We ran AM05 on Ta (Fm-3m) (remark: doubtful: it includes the strain energy of another functional's geometry) and found that its energy relative to the bcc structure is 268.7 meV/atom. We ran LDA (VWN) on In (Fm3̄m) (remark: doubtful: it includes the strain energy of another functional's geometry) and found that its energy relative to the bcc structure is -17.29 meV/atom. When Ba (I4/mmm) is calculated with AM05 (remark: doubtful: it includes the strain energy of another functional's geometry), the energy relative to the bcc structure is -4.39 meV/atom. When Cr (Fm3̄m) is calculated with ADP (force field), the energy relative to the bcc structure is 86.17 meV/atom.